At the DFT (r2SCAN) level, a Ga atom (bonded to 5 O; to 4 O without the defect; 2.31 Å from the defect) at interstitial H (charge +1; as a hydroxyl; nearest metals Ga at 2.3 Å, Ga at 2.6 Å, Ga at 2.7 Å, Ga at 2.7 Å and Ga at 2.9 Å) in amorphous Ga₂O₃ (a-Ga₂O₃) (remark: not checked against measurements; a learned potential made the glass; without the cell's charged background, about 0.2 eV higher per unit of positive charge; with the core hole its sign may differ) shows an initial-state Ga 1s core-level shift (CLS) from the mean Ga binding energy in the defect-free film of 0.17 eV and an initial-state chemical shift of the Ga 1s XPS binding energy from the same atom's defect-free value of 0.32 eV.

According to DFT (r2SCAN), a Ga atom (bonded to 4 O and 1 H; to 4 O without the defect; 1.76 Å from the defect) at an O vacancy with one H 4.0 Å away (charge +1; as H on metal; the missing O was bonded to 3 Ga; the metals nearest to the vacant site are Ga at 1.7 Å, Ga at 2.1 Å, Ga at 2.4 Å, Ga at 3.0 Å and Ga at 3.4 Å) in amorphous Ga-Zn oxide (Ga:Zn = 5:1) (remark: not checked against measurements; a learned potential made the glass; includes a lasting rearrangement of the glass; without the cell's charged background, about 0.2 eV higher per unit of positive charge; with the core hole its sign may differ) has an initial-state Ga 1s core-level shift (CLS) from the mean Ga binding energy in the defect-free film of 0.32 eV and an initial-state chemical shift of the Ga 1s XPS binding energy from the same atom's defect-free value of 0.19 eV.

At the DFT (r2SCAN) level, a Ga atom (bonded to 4 O; 3.59 Å from the defect) at an O vacancy (charge 0; the missing O was bonded to 2 Ga and 1 Zn; nearest metals Ga at 1.7 Å, Zn at 1.9 Å, Ga at 2.9 Å, Ga at 3.0 Å and Ga at 3.6 Å) in amorphous Ga-Zn oxide (Ga:Zn = 1:1) (remark: not checked against measurements; a learned potential made the glass; includes a lasting rearrangement of the glass; with the core hole its sign may differ) shows an initial-state Ga 1s core-level shift (CLS) from the mean Ga binding energy in the defect-free film of -0.15 eV and an initial-state chemical shift of the Ga 1s XPS binding energy from the same atom's defect-free value of 0.03 eV.

According to DFT (r2SCAN), a Ga atom (bonded to 4 O; 3.48 Å from the defect) at an O vacancy (charge +2; the missing O was bonded to 2 Ga and 2 Zn; nearest metals Ga at 2.1 Å, Zn at 2.2 Å, Ga at 2.4 Å, Ga at 3.5 Å and Zn at 3.5 Å) in gallium zinc oxide (amorphous, 2 Ga per 1 Zn) (remark: not checked against measurements; a learned potential made the glass; includes a lasting rearrangement of the glass; without the cell's charged background, about 0.2 eV higher per unit of positive charge; with the core hole its sign may differ) has an initial-state Ga 1s core-level shift (CLS) from the mean Ga binding energy in the defect-free film of 0.13 eV and an initial-state chemical shift of the Ga 1s XPS binding energy from the same atom's defect-free value of 0.35 eV.

According to DFT (r2SCAN), a Ga atom (bonded to 4 O; 2.63 Å from the defect) at interstitial H (charge -1; as H on metal; nearest metals Ga at 1.5 Å, Ga at 2.2 Å, Ga at 2.6 Å, Ga at 3.2 Å and Ga at 3.3 Å) in indium gallium oxide (amorphous, 1 In per 5 Ga) (remark: not checked against measurements; a learned potential made the glass; usually not the lowest form at this charge; without the cell's charged background, about 0.2 eV higher per unit of positive charge; with the core hole its sign may differ) has an initial-state Ga 1s core-level shift (CLS) from the mean Ga binding energy in the defect-free film of -0.18 eV and an initial-state chemical shift of the Ga 1s XPS binding energy from the same atom's defect-free value of 0.07 eV.

At the DFT (r2SCAN) level, a Ga atom (bonded to 5 O; to 4 O without the defect; 3.33 Å from the defect) at an O vacancy (charge 0; the missing O was bonded to 1 In and 2 Ga; nearest metals Ga at 1.8 Å, In at 1.8 Å, Ga at 2.8 Å, Ga at 3.3 Å and Zn at 3.3 Å) in amorphous In-Ga-Zn oxide (In:Ga:Zn = 1:3:2) (remark: not checked against measurements; a learned potential made the glass; with the core hole its sign may differ) shows an initial-state Ga 1s core-level shift (CLS) from the mean Ga binding energy in the defect-free film of -0.05 eV and an initial-state chemical shift of the Ga 1s XPS binding energy from the same atom's defect-free value of -0.06 eV.

At the DFT (r2SCAN) level, a Ga atom (bonded to 5 O; 3.51 Å from the defect) at an O vacancy (charge +2; the missing O was bonded to 1 In, 1 Ga and 1 Zn; nearest metals Zn at 1.7 Å, Ga at 1.9 Å, In at 2.3 Å, Ga at 3.5 Å and Ga at 3.8 Å) in amorphous In-Ga-Zn-O (In:Ga:Zn = 2:3:1) (remark: not checked against measurements; a learned potential made the glass; without the cell's charged background, about 0.2 eV higher per unit of positive charge; with the core hole its sign may differ) shows an initial-state Ga 1s core-level shift (CLS) from the mean Ga binding energy in the defect-free film of 0.22 eV and an initial-state chemical shift of the Ga 1s XPS binding energy from the same atom's defect-free value of 0.36 eV.

According to DFT (r2SCAN), a Ga atom (bonded to 4 O; 3.26 Å from the defect) at interstitial H (charge -1; as a hydroxyl; nearest metals Ga at 2.4 Å, In at 2.5 Å, In at 2.6 Å, Ga at 3.1 Å and In at 3.2 Å) in indium gallium oxide (amorphous, 1 In per 1 Ga) (remark: not checked against measurements; a learned potential made the glass; metals trap two of the electrons, and in HSE06 such forms are almost never as stable as charge +1; includes a lasting rearrangement of the glass; without the cell's charged background, about 0.2 eV higher per unit of positive charge; with the core hole its sign may differ) has an initial-state Ga 1s core-level shift (CLS) from the mean Ga binding energy in the defect-free film of -0.10 eV and an initial-state chemical shift of the Ga 1s XPS binding energy from the same atom's defect-free value of -0.02 eV.

According to DFT (r2SCAN), a Ga atom (bonded to 4 O; 3.77 Å from the defect) at an O vacancy (charge +2; the missing O was bonded to 1 In, 1 Ga and 1 Zn; nearest metals Ga at 2.1 Å, Zn at 2.1 Å, In at 2.2 Å, Ga at 3.1 Å and Ga at 3.3 Å) in amorphous In-Ga-Zn-O (In:Ga:Zn = 3:2:1) (remark: not checked against measurements; a learned potential made the glass; without the cell's charged background, about 0.2 eV higher per unit of positive charge; with the core hole its sign may differ) has an initial-state Ga 1s core-level shift (CLS) from the mean Ga binding energy in the defect-free film of 0.24 eV and an initial-state chemical shift of the Ga 1s XPS binding energy from the same atom's defect-free value of 0.08 eV.

At the DFT (r2SCAN) level, a Ga atom (bonded to 4 O; 3.30 Å from the defect) at an O vacancy holding two H (charge 0; as two H on metals; the missing O was bonded to 1 In, 1 Ga and 1 Zn; nearest metals Zn at 1.8 Å, Ga at 2.1 Å, In at 2.6 Å, Ga at 3.1 Å and Ga at 3.2 Å) in amorphous In-Ga-Zn-O (In:Ga:Zn = 1:2:1) (remark: not checked against measurements; a learned potential made the glass; with the core hole its sign may differ) shows an initial-state Ga 1s core-level shift (CLS) from the mean Ga binding energy in the defect-free film of 0.12 eV and an initial-state chemical shift of the Ga 1s XPS binding energy from the same atom's defect-free value of -0.25 eV.

At the DFT (r2SCAN) level, a Ga atom (bonded to 4 O; 3.46 Å from the defect) at interstitial H (charge -1; as H on metal; nearest metals Ga at 1.6 Å, Zn at 2.9 Å, Zn at 3.1 Å, Ga at 3.2 Å and Zn at 3.4 Å) in amorphous Ga-Zn oxide (Ga:Zn = 1:2) (remark: not checked against measurements; a learned potential made the glass; usually not the lowest form at this charge; without the cell's charged background, about 0.2 eV higher per unit of positive charge; with the core hole its sign may differ) shows an initial-state Ga 1s core-level shift (CLS) from the mean Ga binding energy in the defect-free film of -0.71 eV and an initial-state chemical shift of the Ga 1s XPS binding energy from the same atom's defect-free value of 0.06 eV.